DFT results

Q: What does r2SCAN give for fcc Cu symmetric tilt Σ5 (210)/[001] GB with Au solute (one solute atom per 0.86 nm²) (remark: only its sign was checked against measurements)?
A: The Δ(2γ_int) per solute atom in the Rice-Wang model, solute in the as-cleaved position (negative = embrittling) is -0.03 eV and the ΔW_sep per unit area, no solute redistribution after cleavage is -0.01 J/m².

Task: estimate the RPBE result for Si solute at the fcc Ir Σ5 (001) twist grain boundary (one solute atom per 0.74 nm²) (remark: only its sign in r2SCAN was checked against measurements).
Answer: Rice-Wang embrittlement energy per solute atom, signed negative for embrittlers and positive for cohesion enhancers, solute at its lowest-energy site on either fracture surface -1.07 eV

Task: estimate the RPBE result for Si at the Ir(111)/α-quartz SiO2(0001) coincidence interface with O-terminated SiO2 (one solute atom per 0.83 nm², matched at 13:4 surface cells, rotated by 13.9°, SiO2 strained by -0.4% and -0.4%) (remark: the same calculation in r2SCAN missed its lab check; an idealized interface, with no sites tried inside the SiO2; the partner has distorted; a lower, rearranged form isn't counted; the fracture surfaces are metastable; the bare oxygen-rich face may have a lower form).
Answer: Rice-Wang change in work of separation per solute atom, solute on the Ir fracture surface (negative if embrittling) 1.81 eV

Task: estimate the r2SCAN result for H at the Σ5 (001) twist grain boundary in bcc Mo (one solute atom per 0.99 nm²) (remark: only its sign was checked against measurements).
Answer: Δ(2γ_int) per solute atom in the Rice-Wang model, solute in the as-cleaved position (negative = embrittling) -0.50 eV and ΔW_sep per unit area, no solute redistribution after cleavage -0.08 J/m²